Computed values

| crystal | system | theory | remark | lattice thermal conductivity κ$_L$ at 300 K in the mass-only approximation for defect scattering [W/mK] | lattice thermal conductivity at 300 K with defect scattering from force-constant changes only [W/mK] |
|---|---|---|---|---|---|
| 3C-SiC | substitutional Ru on the C site, neutral, defect concentration 1 × 10²⁰ cm⁻³ | r2SCAN + T-matrix and Boltzmann transport | this method missed its lab check; may not be converged in the phonon mesh | 207 | 281 |